DFT results

| crystal | space group | case | functional | result | observed |
|---|---|---|---|---|---|
| CaSrNaGeN$_3$ | C2/m | - | r2SCANh | cell volume per atom 14.9 A^3/atom | - |
| Ti$_6$ZrN$_7$ (3-2-12) surface | R-3 | - | DFT-r2SCAN | specific surface energy 1.48 J m-2 | - |
| PbNb$_5$Zr$_2$ | P4/mmm | - | DFT-r2SCAN | cell volume per atom 20.0 A^3/atom | - |
| V$_2$Nb$_2$C$_3$ | C2/m | - | DFT-r2SCAN | formation energy per atom -0.66 eV atom⁻¹ | - |
| Na5Bi2Ti4Nb3O7F28 | P1 | - | r2SCANh | computed minimum direct band gap 5.13 eV; theoretical density 3.82 g cm⁻³ | - |
| ordered Ga$_{0.5}$Al$_{0.5}$Sb | P-4m2 | temperature: 300 | DFT-HSE06 | largest eigenvalue of the κ$_l$ tensor at room temperature (HSE06 + BTE) 47.35 W/(m K); mean phonon thermal conductivity κ$_{ph}$ at room temperature for isotopically pure material (Boltzmann transport, HSE06) 46.84 W/(m K); τ$_{4ph}$⁻¹/τ$_{tot}$⁻¹ for heat-carrying phonons at room temperature (HSE06, Boltzmann equation) 19.0 %; cutoff MFP giving half of the total lattice thermal conductivity at room temperature by the BTE with the HSE06 hybrid functional 1256.3 nm; phonon thermal conductivity along a at room temperature from the BTE with HSE06 force constants 47.35 W/(m K); HSE06 phonon thermal conductivity in the b direction at room temperature from Boltzmann transport theory 47.35 W/(m K) | - |
| Al$_4$CuLi$_4$Si$_3$ | P-43m | - | DFT-r2SCAN | cell volume per atom 17.0 A^3/atom | - |
| In$_4$Se$_2$S | Pnnm | - | r2SCAN+rVV10 | net magnetization 0.00 μB per atom | - |
| SiTe | Pnma | - | HSE06+D3 | computed band-gap energy 0.30 eV | SiTe (amorphous): optical gap = 1.24 eV (mobility edge to mobility edge transition, pump-probe reflectivity) |
| BaSiO$_3$ | C2/c | temperature: 300 | Boltzmann equation in PET-MAD, on a structure that the potential relaxed and DFT didn't | average lattice thermal conductivity at room temperature from the Boltzmann transport equation with a machine-learned potential 2.50 W/(m K); BTE-calculated κ$_{latt}$ in the direction of easiest heat flow at room temperature (ML interatomic potential) 3.06 W/(m K); phonon thermal conductivity κ$_{ph}$ in the direction where it is lowest, from the Boltzmann equation with an ML potential at room temperature 2.19 W/(m K); anisotropy factor κ$_{lat}$(max)/κ$_{lat}$(min) at room temperature from the BTE with MLIP force constants 1.39; isotropic average of κ$_l$ at room temperature in the absence of isotopic disorder (MLFF-based Boltzmann transport calculation) 2.50 W/(m K); average phonon linewidth-to-frequency ratio at room temperature from the Boltzmann transport equation with a machine-learned interatomic potential 2.06 % | - |
| AlGe$_2$Si$_2$As | P3m1 | temperature: 300 | Boltzmann equation in r2SCAN+rVV10 | mean phonon thermal conductivity κ$_{ph}$ at room temperature calculated using r2SCAN with van der Waals corrections 92.5 W/(m K); lattice thermal conductivity along the least conductive direction at room temperature (BTE, r2SCAN) 82.77 W/(m K); max/min LTC anisotropy at room temperature (DFT-r2SCAN + BTE) 1.18; mean relative spectral width of the phonon modes at room temperature from Boltzmann transport theory at the r²SCAN level 0.19 %; off-diagonal fraction κ$_{OD}$/κ$_L$ at room temperature (BTE, r2SCAN) 0.19 % | - |
| ScSeS | P-1 | - | strained cells' stresses (r2SCAN) | P-wave modulus M as provided to AMSET 100 GPa | - |
| AlLaN$_2$ | P2$_1$/c | - | DFT-HSE06 | computed minimum direct band gap 3.75 eV; theoretical density 5.50 g cm⁻³ | - |
| Sc6Fe16Ga7 | Fm-3m | - | a learned potential, Reuss's bound at 300 K, on a structure that the potential relaxed and DFT didn't | Reuss bulk modulus at room temperature from a machine-learning interatomic potential 105.0 GPa | - |
| InNdO$_3$ | P6$_3$cm | U: 5, valence: 3 | r2SCAN+U, with Nd³⁺ and U = 5 eV | r2SCAN+U bandgap with 4f electrons treated as valence 2.63 eV | - |
| Mg$_3$YN$_3$ | P6$_3$/mmc | - | DFT-r2SCAN | G-modulus 95 GPa; Young's modulus 230 GPa | - |
| SnGa$_2$BeN$_4$ | I-42m | - | r2SCAN+rVV10 | net magnetization 0.00 μB per atom | - |
| InSbTe | P-3m1 | - | r2SCAN+rVV10 | bulk modulus K 48 GPa | - |
| Mn$_2$NH | R-3m | double counting: fixed, bands: r2scan, kelvin: 600, wavelength: 5000 | r2SCAN+DMFT at 600 K with no U on the anions and a fixed double counting, paramagnetic, from the conductivity under 0.5 eV | DMFT plasma frequency from the optical conductivity below 0.5 eV 3.72 eV | - |
| Y4BiTiTe4 | I4/m | - | DFT-r2SCAN | formation energy per atom -1.26 eV atom⁻¹ | - |
| GaCuPd$_2$ | I4/mmm | - | DFT-PBEsol | cell volume per atom 13.5 A^3/atom | - |
| AlHgSbTe | Pmn2$_1$ | - | DFT-HSE06 | computed band-gap energy 1.14 eV | - |
| NaZnSb | Pnma | (013) surface | DFT-r2SCAN | specific surface energy 0.41 J m-2 | - |
| Pt$_2$B | P4$_2$/mnm | - | DFT-r2SCAN | cell volume per atom 13.4 A^3/atom | - |
| TaCu$_2$RbTe$_4$ | Ama2 | temperature: 300 | Boltzmann equation in PET-MAD, on a structure that the potential relaxed and DFT didn't | relative coherence contribution to the lattice thermal conductivity at room temperature (BTE, machine-learned potential) 21.08 %; 4ph share of the total scattering rate of heat-carrying phonons at room temperature (phonon BTE with an ML potential) 16.8 %; κ-weighted median phonon MFP (MLIP, BTE, 300 K) 7.0 nm; MLIP lattice thermal conductivity in the a direction at room temperature from the phonon BTE 0.28 W/(m K); lattice thermal conductivity κ$_b$ at room temperature from BTE calculations with an ML potential 0.19 W/(m K); c-axis phonon thermal conductivity κ$_{ph}$ at room temperature (Boltzmann transport equation, MLFF) 0.59 W/(m K) | - |
| SnBaRb$_2$Te$_4$ | P2$_1$2$_1$2$_1$ | - | r2SCAN+rVV10 | formation energy per atom -1.13 eV atom⁻¹ | - |
| ZrOSe | P2$_1$3 | - | DFT-HSE06 | computed minimum direct band gap 3.62 eV; bandgap calculated with spin–orbit coupling (SOC) 2.80 eV | - |
| AlGa$_2$Mg$_2$LiTe$_5$ | Cmcm | - | r2SCAN+rVV10 | computed band-gap energy 0.67 eV | - |
| NiPb$_2$TeO$_6$ (100) surface | C2/m | - | DFT-r2SCAN | specific surface energy 0.69 J m-2 | - |
| PtGeTe | P2$_1$3 | temperature: 300, bands: hse06, carriers: holes, doping: 19 | perturbation theory (r2SCAN) | electronic relative permittivity ε$_{el}$ provided to AMSET 25.6 | - |
| BaRbP | P-42$_1$m | - | r2SCAN+rVV10 | net magnetization 0.00 μB per atom | - |
| Sc$_3$AsSe$_2$ (01-18) surface | R-3m | - | DFT-r2SCAN | specific surface energy 0.92 J m-2 | - |